Calculated properties

SiO2 (space group P6322), at 2 GPa
functional: PBEsol+D3(BJ)
lowest optical-branch frequency at the BZ center (negative for an imaginary mode): -81.85 cm⁻¹

tiemannite (HgSe), -1.2% (111) biaxial strain
functional: DFT (PBEsol)
lowest optical-branch frequency at the BZ center (negative for an imaginary mode): 130.9 cm⁻¹

RbLi4La (space group P6/mmm), -2% uniaxial strain along [0001]
functional: DFT (PBEsol)
remark: doubtful
lowest optical-branch frequency at the BZ center (negative for an imaginary mode): 41.84 cm⁻¹

VS₂ (space group P3̄m1)
functional: vdW-DF-C09
lowest optical-branch frequency at the BZ center (negative for an imaginary mode): 253.4 cm⁻¹